Simulation summary

Be4CsP3 (P4/mmm, #123), wavelength: 589 / HSE06 with independent particles / electronic dielectric constant ε∞ (HSE06, IPA) 7.35
SrTl2Te2 (R-3m, #166), wavelength: 589 / HSE06 with independent particles / electronic dielectric constant ε∞ (HSE06, IPA) 8.41
CaSn2RuS6O24 (R3, #146), wavelength: 589 / HSE06 with independent particles / electronic dielectric constant ε∞ (HSE06, IPA) 2.51